DFT results

β-Ga2O3 in C2/m, Be on Ga's site next to interstitial Li, charge +1, spin 1/2, on the Ga site with 4 O at a mean 1.84 Å, about Cs symmetry, nucleus: O with 1 Li at 1.97 Å and 2 Ga at 2.07 to 2.08 Å, with the most spin
functional: DD-PBE0 on HSE06 geometries
isotropic ¹⁷O hyperfine coupling a: -47.8 MHz
axial ¹⁷O hyperfine coupling b (A∥ = a + 2b): -128 MHz
quadrupole coupling eQVzz/h of ¹⁷O: -15.1 MHz
net spin on the atom (in its Voronoi cell): 0.859 electrons

silicon-rich amorphous SiN:H containing 13 at.% hydrogen (modeled as Si₅₂N₅₆H₁₆), reaction Si-Si + H2 → Si-H + H-Si of one molecule with one Si-Si bond, at one 2.37 Å bond picked for a low product, with the attacked Si bonded to 3 N and 1 Si, and the leaving Si to 3 N and 1 Si at angles of 98°, 98° and 117° to the bond
functional: transition-state theory on r2SCAN+rVV10
remark: not checked against measurements; the glass is a bond-switching model; the highest of 2 saddles; no tunnelling or back reaction
log10 of the prefactor in s⁻¹ (including the zero-point term, 900 °C): 10.4

AlN(0001) with 3/4 ML of F (1 ML = one per top-layer Al atom), C atom (bonded to 3 H and N; C-N 1.50 Å) of intact adsorbed HNMe2, coverage 1.00 per nm²
functional: PBEsol ΔSCF on r2SCAN+rVV10 geometries
remark: its lab check passed, but had no case like this; the slab has an unscreened polarization field; the slab's own field lowers the top's lines by roughly 0.55 eV against the substrate's; a bond of the surface opens
core-level C 1s binding energy (from the vacuum level of the adsorbate-free surface, calibrated to one measured line): 291.02 eV

Ta₃N₅ in the amorphous state, one He atom, at one cell's bottleneck, in a ring of 4 Ta and 4 N atoms, centred 1.82 Å from the nearest atom of the undisturbed glass, closest contact He to N 2.04 Å, at the transition state
functional: r2SCAN+rVV10
remark: a learned potential made the glass
Bader charge of He: -0.06 e
largest displacement of an atom of the glass: 0.23 Å
strain energy of the glass: 0.33 eV

H-decorated As_Si near the interface of a HfO₂/SiO₂ stack on Si₀.₇₅Ge₀.₂₅(001) strained to the Si lattice, 3.1 Å into the Si0.75Ge0.25 from interface 1, the upper (001) face of Si0.75Ge0.25 against SiO2
functional: HSE06
remark: one site in one model
net spin moment (charge state +1): 1 μB
largest Hirshfeld spin of one atom, on As (charge state +1): 0.40 μB

hexagonal gallium(III) nitride, Be_{Ga}–P_{N}, charge 0, spin 1/2, about Cs symmetry, nucleus: Ga with 3 N at 1.92 to 1.94 Å and 1 P at 2.24 Å, 2.24 Å from the atom with the most spin, mean of 2 alike
functional: DD-PBE0 on HSE06 geometries
net spin on the atom (in its Voronoi cell): 0.013 electrons

low-cristobalite SiO₂(101) with 4.9 single silanol groups per square nanometre, reaction O-SbCl2* + Sb(SiMe3)3 → O-SbCl(Sb(SiMe3)2)* + SiMe3Cl (ligand swap with a co-reactant; following O-H* + SbCl3 → O-SbCl2* + HCl; the grafted Sb is bonded to one O of the surface), 1.63 nm² cell
functional: transition-state theory on rev-vdW-DF2//r2SCAN+rVV10
remark: not checked against measurements
log10 of the rate constant of crossing the barrier in s⁻¹ (from the adsorbed state, 100 °C): 1.5
log10 of the rate constant of crossing the barrier in s⁻¹ (from the adsorbed state, 200 °C): 3.8
log10 of the rate constant of crossing the barrier in s⁻¹ (from the adsorbed state, 300 °C): 5.4
log10 of the rate constant of crossing the barrier in s⁻¹ (from the adsorbed state, 400 °C): 6.4

the aqueous cleavage of the In-O bond of InCl2(H2O)-OIn(OH)2(H2O) (a cluster model of In2O3) by OH⁻, 3 further explicit waters, etchant at 1 mol/L, hydrolysis
functional: LC-ωPBE-D3(BJ)/SMD//B3LYP-D4
remark: this method missed its lab check; the change with temperature is unreliable; the metal has fewer neighbors than in many solids, so may react far more easily than its film; the metal may hold too few waters; ωB97M-V's barriers on metals are below measured ones; forms with a further bridge, which can be much lower, were left out
log10 of the Eyring rate per bond in s⁻¹ (80 °C, 1 mol/L of etchant): 9.2

GaAs (F-43m) with 6.25% of the As atoms replaced by Sn (1.4×10²¹ cm⁻³), periodic array of neutral dopants, at the undoped r2SCAN lattice, no spin-orbit coupling
functional: LAK on r2SCAN geometries
remark: not checked against measurements
spectral weight kept by the unfolded band (at the Fermi surface): 57 %
share of the band on Sn (at the Fermi surface): 20 %
share of the band on the replaced atom before doping (at the Fermi surface): 4.4 %

Sc-doped Σ19 (116)[1-10] symmetric tilt grain boundary of bcc Mo, interstitial, 1.63 solute atoms per nm²
functional: LAK + Landauer transport
remark: the same calculation in r2SCAN missed its lab check on pure metals' clean boundaries; may not be converged
specific resistance added to the clean boundary's: 0.058 fΩ m²
specific resistance: 0.955 fΩ m²
mean electron reflection probability: 53.2 %
Landauer conductance per area: 0.5571 ×10¹⁵ S/m²

the reaction Si2H6* → 2 SiH3* on Ni-terminated δ-Ni2Si(100) (axes b < a < c) precovered with 5.7 Cl per nm², 1.05 nm² cell
functional: harmonic transition-state theory on r2SCAN+rVV10//rev-vdW-DF2
remark: the same calculation in rev-vdW-DF2 missed its lab check on clean surfaces' barriers; a lower path, on which other bonds change too, may exist
log10 of the backward rate constant in s⁻¹ (300 °C, per site at unit coverages): -7.0
log10 of the reaction probability per collision from the gas (300 °C, if the layer doesn't block it): 0.0

amorphous In-Ga-Zn-O (In:Ga:Zn = 1:3:6), O atom (bonded to 2 Ga and 1 Zn; 3.02 Å from the defect) at interstitial H (charge +1; as a hydroxyl; nearest metals Zn at 2.4 Å, Zn at 2.4 Å, Zn at 2.6 Å, Ga at 2.8 Å and Zn at 2.8 Å)
functional: LAK on r2SCAN geometries
remark: such values missed their lab check; a learned potential made the glass; includes a lasting rearrangement of the glass
quadrupole coupling C_Q of ¹⁷O: 5.14 MHz